First-principles data

DFT-PBEsol gives VNb$_{2}$C$_{3}$ (Immm) a density of 7.319 g/cm³, a mean distance to the nearest neighbour of 2.150 Å, a lattice constant a of 3.075 Å, a lattice constant b of 4.366 Å, a lattice constant c of 9.220 Å and a mean distance from Nb to its 6 nearest neighbours of 2.193 Å.

DFT-r2SCAN predicts that AuLa(0 1 0) (Cmcm) (slab thickness = 5.7 Å) (remark: doubtful: it includes the strain energy of another functional's geometry) has a surface energy of 0.75 J/m2.

PBE+D3(BJ) predicts that a neutral Se antisite on the S site (site 7 of 7) in W$_{2}$Ta$_{2}$S$_{7}$Se (P3m1) (simulation box of 36 atoms) has a mean outward shift of the defect site's first shell of neighbours of 0.041 Å and a largest shift of a host atom of 0.049 Å.

DFT-r2SCAN predicts that NiHfSi$_{2}$(1 0 0) (Pmn2$_{1}$) (slab thickness = 5.7 Å) has a density of states within about 0.2 eV of the Fermi level of 0.584 states/eV per atom.

BLYP predicts that titanium nitride(1 1 0) (slab thickness = 7.5 Å) has a density of states within about 0.2 eV of the Fermi level of 0.563 states/eV per atom.

DFT (LDA) predicts that ordered Sn$_{0.5}$Si$_{0.5}$O$_{2}$(1 0 0) (P$\bar{4}$2$_{1}$m) (slab thickness = 8.9 Å) has a mean distance to the nearest neighbour of 1.789 Å, a distance between the film's outermost nuclei of 8.695 Å and a shortest distance between two atoms of 1.675 Å.

DFT-PBE gives a neutral Ge-on-Sn antisite in Li2CdSnGe2 (R3m) (24-atom cell, from the pure elements) (remark: doubtful: it includes the strain energy of another functional's geometry) a defect formation energy of 0.12 eV.

DFT-PBE gives SnTiBa$_{2}$O$_{6}$ (Fm$\bar{3}$m) an energy of formation of -2.62 eV/atom.

DFT-PBEsol gives Pb substituting for In in YScInN3 (P3m1) (1 in 4) (remark: doubtful: the moment doesn't fit the electron count, so bands are partly filled on this k-mesh) a net spin moment of the cell of 0.524 μB and a largest spin moment on one atom of 0.114 μB.

DFT-HSE06 gives ordered MgS$_{0.5}$Te$_{0.5}$(0 1 0) (Cm) (slab thickness = 8.7 Å) a theoretical smallest direct gap of 3.198 eV.

WC predicts that Ni$_{3}$CoB$_{2}$(1 1 0) (Fmm2) (slab thickness = 3.6 Å) has a theoretical band gap of 0.00 eV.

DFT (LDA) predicts that Si2SnGe (Pmm2) (remark: doubtful: the gap is so narrow that the bands may be crossed or inverted) has a theoretical band gap of 0.14 eV.

DFT-r2SCAN gives silver indium selenide(1 0 0) (P4/nmm) (slab thickness = 7.9 Å) an ionization energy of 4.85 eV.

revPBE gives ordered In$_{0.75}$Al$_{0.25}$P(0 1 0) (Cm) (slab thickness = 8.3 Å) an ionization energy of 5.25 eV.

DFT-PBE gives Mg replacing Tl in tetragonal thallium indium ditelluride (I4/mcm) (sublattice concentration 1/8) a lattice constant a of 8.676 Å, a lattice constant c of 7.323 Å, a mean distance from the doped site to its 10 nearest neighbours of 3.534 Å and a change in volume per atom of -0.397 %.

DFT-PBE gives cobalt diphosphide(0 1 0) (P2$_{1}$/c) (slab thickness = 8.3 Å) a surface energy of 1.63 J/m2.